DFT results

## CsRb2AgS2 (Pnnm)
r2SCAN+rVV10 results
nearest neighbours (Ag–S): 2.34 Å
nearest neighbours (Rb–S): 3.18 Å
nearest neighbours (Cs–S): 3.73 Å

## CaRh6Sb4 (P-6m2, #187)
r²SCAN results
resistivity times mean free path along worst axis: 22.6 ×10⁻¹⁶ Ω m²